DFT results

[DFT-LDA] AgIn4AlTe8 (P-42m), bismuth replacing tellurium (next to 1 Ag and 2 In), 1 in 16: calculated gap between filled and empty levels = 0.000 eV